First-principles data

Crystal, Symmetry, System, Method, Remark, Result
4H-SiC, -, "interstitial C complexed with a substitutional vanadium impurity at the Si site, in its lowest form at each charge", HSE06 hybrid DFT, not checked against measurements, "lowest eigenvalue of the elastic dipole tensor in charge state -1, with the Fermi level at the VBM (positive for lattice expansion) 11.4 eV; intermediate principal value of the force dipole tensor (elastic dipole, positive for dilation of the crystal) in the -1 charge state, EF at the valence band top 11.4 eV; largest principal value of the elastic dipole tensor in charge state -1 with the Fermi level at the VBM (positive for lattice expansion) 36.5 eV"
HfO2, "Pca2_1, No. 29", "Sc–N complex (ScHf–NO), in its lowest form at each charge", r2SCAN meta-GGA, not checked against measurements, "lowest eigenvalue of the elastic dipole tensor in charge state +2, with the Fermi level at the VBM (positive for lattice expansion) -1.8 eV; intermediate principal value of the force dipole tensor (elastic dipole, positive for dilation of the crystal) in the +2 charge state, EF at the valence band top 6.2 eV; largest principal value of the elastic dipole tensor in charge state +2 with the Fermi level at the VBM (positive for lattice expansion) 12.0 eV"